Computed values

Compound; Space group; Theory; Result
Al23O7; C2/m; r²SCAN+rVV10; "elongation of the equilibrium shape 1.1; flatness of the equilibrium shape 1.27; share of the equilibrium shape on its main form of face 29 %; mean surface energy of the equilibrium shape 1.23 J/m²; formation energy of a 5 nm particle -1.084 eV per atom; sphericity of the equilibrium shape 0.89"
In3Al3SiS8; P-1; r²SCAN+rVV10; "elongation of the equilibrium shape 1.06; flatness of the equilibrium shape 3.5; share of the equilibrium shape on its main form of face 62 %; mean surface energy of the equilibrium shape 0.24 J/m²; formation energy of a 5 nm particle -0.824 eV per atom"
Sc2Zr2GeS8; P21/c; r²SCAN; "elongation of the equilibrium shape 1.76; flatness of the equilibrium shape 1.03; share of the equilibrium shape on its main form of face 39 %; mean surface energy of the equilibrium shape 0.44 J/m²; formation energy of a 5 nm particle -1.576 eV per atom; sphericity of the equilibrium shape 0.89"
NiRu3Os6Cu6Zn2H2; P3m1; r²SCAN; "elongation of the equilibrium shape 1; flatness of the equilibrium shape 2.33; share of the equilibrium shape on its main form of face 54 %; mean surface energy of the equilibrium shape 1.57 J/m²; formation energy of a 5 nm particle 0.199 eV per atom; sphericity of the equilibrium shape 0.79"